DFT results

tetragonal MgC2 [P42/mnm], (100) surface, 15.7 Å film | LDA (remark: doubtful: it includes the strain energy of another functional's geometry) | surface energy 1.4 J/m²
hexagonal Sc6Zr2Ag [P-62m], (10-10) surface, 14.6 Å film | HSE06 (remark: doubtful: it includes the strain energy of another functional's geometry) | surface energy 1.6 J/m²
tetragonal KBH4 [P42/nmc], (100) surface, 7.0 Å film | LAK (remark: doubtful: it includes the strain energy of another functional's geometry) | surface energy 0.3 J/m²
Hf2TiN2 [C2/m], (001) surface, 22.5 Å film | WC (remark: doubtful: it includes the strain energy of another functional's geometry) | surface energy 2.6 J/m²
BaMg5Ga2 [Immm], (010) surface, 12.2 Å film | LDA (remark: doubtful: it includes the strain energy of another functional's geometry) | surface energy 0.8 J/m²
half-Heusler VRuSb, (110) surface, 6.3 Å film | MACE-MPA-0+D3(BJ) (machine-learned potential) | surface energy 1.9 J/m²
rhombohedral Y4AuCu2Zn [R-3m], (10-10) surface, 4.3 Å film | r2SCAN | surface energy 1.2 J/m²
orthorhombic TlO4Br [Pnma], (001) surface, 11.4 Å film | MS0 (remark: doubtful: it includes the strain energy of another functional's geometry) | surface energy 0.1 J/m²
hexagonal CaHSBr [P63mc], (11-20) surface, 4.3 Å film | LDA (remark: doubtful: it includes the strain energy of another functional's geometry) | surface energy 0.3 J/m²
TaMo5 [P-3m1], (10-10) surface, 15.5 Å film | MS0 (remark: doubtful: it includes the strain energy of another functional's geometry) | surface energy 3.3 J/m²
rhombohedral Na2Li2SrP2 [R-3m], (11-20) surface, 11.1 Å film | SevenNet-l3i5 (machine-learned potential) | surface energy 0.6 J/m²
orthorhombic YScPd [Pnma], (001) surface, 16.6 Å film | MS1 (remark: doubtful: it includes the strain energy of another functional's geometry) | surface energy 1.2 J/m²
Mo3InS3 [P63/m], (0001) surface, 8.8 Å film | r2SCAN | surface energy 1.0 J/m²
α-cristobalite SiO2, (001) surface, 7.0 Å film | HSE06 | surface energy 2.1 J/m² [expt.: SiO2 (amorphous): mean surface energy = 0.259 J/m² (296 K, surface in air, HF solution calorimetry)]
monoclinic Mg2Nb2O7 [C2/m], (010) surface, 13.1 Å film | r2SCAN | surface energy 0.8 J/m²
rhombohedral BaSrPdAl [R3m], (11-20) surface, 6.6 Å film | HSE06 (remark: doubtful: it includes the strain energy of another functional's geometry) | surface energy 0.5 J/m²